Calculated properties

r2SCAN+rVV10 run on orthorhombic Mn₃ZrS₅ (No. 47) finished: formation energy = -1.10 eV/atom
r2SCAN run on tetragonal BaLa₃As₃S (No. 129) finished: formation energy = -1.98 eV/atom
HSE06 run on Zr3GeO8 (P-43m) finished: formation energy = -3.13 eV/atom
r2SCAN run on monoclinic Ir₂Zn₃Sn₅ (No. 15) finished: formation energy = -0.22 eV/atom
r2SCAN run on triclinic SrAg₂SnO₄ (No. 2) finished: formation energy = -1.55 eV/atom
r2SCAN run on Ti3W5Ir2 (P4/mmm) finished: formation energy = -0.42 eV/atom
r2SCAN+U run on vanadium dioxide(M1) (No. 14), spin polarization neglected finished: formation energy = -2.35 eV/atom [expt.: VO2 (alpha, monoclinic, P21/c): formation enthalpy -717.6 kJ/mol (298 K)]
r2SCAN run on Cr2Cu5Ga3 (R3m) finished: formation energy = -0.01 eV/atom
r2SCAN+rVV10 run on orthorhombic Zn₃O₂(CO₃) (No. 31) finished: formation energy = -1.53 eV/atom
r2SCAN run on triclinic Ag₂Cu₃O₆ (No. 2) finished: formation energy = -0.46 eV/atom
r2SCAN run on tetragonal Mn₅Ga₂Al (No. 123) finished: formation energy = -0.20 eV/atom
r2SCAN+U run on orthorhombic Y₂CuFeO₅ (No. 62) finished: formation energy = -2.76 eV/atom
r2SCAN run on orthorhombic ZnGeO₂ (No. 29) finished: formation energy = -1.49 eV/atom
r2SCAN run on orthorhombic Al₃Si (No. 65) finished: formation energy = 0.06 eV/atom
r2SCAN run on tetragonal YCr₂Si₂ (No. 139) finished: formation energy = -0.57 eV/atom
HSE06 run on orthorhombic KAl₂₃O₃₄ (No. 38) finished: formation energy = -3.04 eV/atom
r2SCAN run on tetragonal LaPrAl₂O₆ (No. 121) finished: formation energy = -3.58 eV/atom
r2SCAN run on monoclinic BeSc₂SiN₄ (No. 4) finished: formation energy = -1.61 eV/atom
r2SCAN+rVV10 run on orthorhombic Ca₅CAs₂ (No. 26) finished: formation energy = -0.86 eV/atom
PBEsol run on LuVGe (I4/mmm) finished: formation energy = -0.56 eV/atom
r2SCAN+rVV10 run on monoclinic RuVO₅ (No. 14) finished: formation energy = -1.75 eV/atom
r2SCAN+U run on orthorhombic GaAlVO₄ (No. 74) finished: formation energy = -2.60 eV/atom
r2SCAN run on orthorhombic PrCo₂Al₈ (No. 55) finished: formation energy = -0.44 eV/atom
r2SCAN run on orthorhombic In₂W₂O₅ (No. 71) finished: formation energy = -1.64 eV/atom
r2SCAN run on cubic Mn₂NbSn (No. 225) finished: formation energy = -0.12 eV/atom
r2SCAN run on tetragonal SrMg₃In (No. 139) finished: formation energy = -0.26 eV/atom
r2SCAN+U+rVV10 run on monoclinic BiV₃O₆ (No. 14) finished: formation energy = -2.23 eV/atom
r2SCAN+D4 run on monoclinic La₄SbO₄I (No. 12) finished: formation energy = -3.16 eV/atom
r2SCAN+U run on monoclinic Ti₂NbO₅ (No. 9) finished: formation energy = -3.03 eV/atom
r2SCAN run on orthorhombic FeInO₃ (No. 33) finished: formation energy = -1.70 eV/atom
r2SCAN+rVV10 run on rhombohedral HfZrSnO₅ (No. 166) finished: formation energy = -3.01 eV/atom
r2SCAN run on cubic Mg₆HgO₈ (No. 225) finished: formation energy = -2.25 eV/atom